Formula  Space group  Functional  Atomic volume [Å³ per atom]
CaThI4Br2  C2, #5  rVV10  41.3